Crystal, Space group, Method, Result
Fr4As2O5, "Cm, No. 8", r²SCAN+rVV10, E_form -1.67 eV atom⁻¹
Pb4SeCl6, Cm, HSE06, theoretical bandgap 2.85 eV
PtPdTe3, "R-3m, No. 166", HSE06, theoretical E_gap with SO coupling 0.00 eV
CIF3, "Cmce, No. 64", r²SCAN+rVV10 shifted to the HSE06 gap, static refractive index n(0) 1.66; electronic contribution to the dielectric constant 2.77; refractive index n (λ = 589 nm) 1.70; birefringence Δn at long wavelengths 0.189; birefringence at a wavelength of 589 nm 0.213; reciprocal dispersive power 28
Fe2YLaGe4, "Pm, No. 6", r2SCAN, theoretical bandgap 0.00 eV
Mo3KSe3, "P6_3/m, No. 176", r2SCAN, atomic volume 23.4 Å³ per atom
ZnNb4Ta3, "P4/mmm, No. 123", r2SCAN, "CIELAB lightness L* 81; a* coordinate in CIELAB color space 0.00; b* value 8; CIE 1976 a,b chroma 8"
PdLaGe3, "P2/m, No. 10", r2SCAN, absorption cross section per unit volume of a small sphere in water from 400 to 700 nm 14 μm²/μm³; absorption cross section per unit volume of a small sphere in water from 700 to 1350 nm 5.4 μm²/μm³
CeAg2TlBr6, "R3, No. 146", r²SCAN+U, Ce local moment 1.01 Bohr magnetons
MoW2Te6, "P3m1, No. 156", r²SCAN+rVV10, n(W 5d) per atom summed over filled states 5.2; barycentre of the filled part of the W 5d band referenced to the valence band edge Ev -2.44 eV; n(Mo 4d) per atom summed over filled states 5.4; barycentre of the filled part of the Mo 4d band referenced to the valence band edge Ev -2.37 eV; n(Te 5s) per atom summed over filled states 1.8; barycentre of the filled part of the Te 5s band referenced to the valence band edge Ev -11.41 eV
Ga2AgRbCl8, "P-3, No. 147", r²SCAN+rVV10, mh* (ab plane) 7.4 m0; hole effective mass along c 8.5 m0
SnPO4, P21/c, r2SCAN, mean Bader basin volume V_Bader of Sn 16.0 Å³; mean Bader basin volume V_Bader of P 2.8 Å³; mean Bader basin volume V_Bader of O 15.3 Å³
Ce2NaN3, "Immm, No. 71", r2SCAN, energy separation ΔE to the next valence band 0.02 eV
C20H20N4, "P-1, No. 2", HSE06, theoretical direct band gap 3.82 eV; theoretical E_gap with SO coupling 3.78 eV
AgPt6KB2, "P6/mmm, No. 191", r2SCAN, "CIELAB lightness L* 82; a* coordinate in CIELAB color space 1; b* value 1; CIE 1976 a,b chroma 2"
LaFeN3, P-1, r2SCAN, n(La 5d) per atom summed over filled states 1.4; EF-referenced center of mass of the occupied La 5d partial DOS -3.79 eV; n(La 4f) per atom summed over filled states 0.2; EF-referenced center of mass of the occupied La 4f partial DOS -2.29 eV; n(Fe 3d) per atom summed over filled states 6.3; EF-referenced center of mass of the occupied Fe 3d partial DOS -3.28 eV
RbBePO4, Pna21, r2SCAN, energy separation ΔE to the next valence band 0.00 eV
Cu2IrBa, "R3m, No. 160", r2SCAN, Ba 5d partial density of states at the Fermi level per eV per Ba atom 0.18; Ir 5d partial density of states at the Fermi level per eV per Ir atom 0.71; Cu 3d partial density of states at the Fermi level per eV per Cu atom 0.19
Hg2K3, "Immm, No. 71", r2SCAN, DOS at EF 0.62 per eV per atom
Ga3RhLa3, "C2/m, No. 12", r2SCAN, electric field gradient Vzz at Rh 9.67 ×10²¹ V/m²; (Vxx − Vyy)/Vzz at the Rh site 0.39
Nb2TiGe2, "P4/mbm, No. 127", r2SCAN, Ti 3d partial density of states at the Fermi level per eV per Ti atom 0.54; Nb 4d partial density of states at the Fermi level per eV per Nb atom 0.34; Ge 4s partial density of states at the Fermi level per eV per Ge atom 0.003; Ge 4p partial density of states at the Fermi level per eV per Ge atom 0.043
Pt3TiY2Si4, "P-4m2, No. 115", r2SCAN, G 57.5 GPa; Young's modulus 153 GPa; Poisson's ratio ν 0.33; ρ_calc 8.79 g/cm³; B 153 GPa; universal anisotropy 0.09
TcK2CsO4, "I-42m, No. 121", r2SCAN, theoretical bandgap 1.42 eV
IrCo3Sc2, "R-3m, No. 166", r2SCAN, Bader partial charge averaged over Sc sites 1.54 e; Bader partial charge averaged over Co sites -0.44 e; Bader partial charge averaged over Ir sites -1.77 e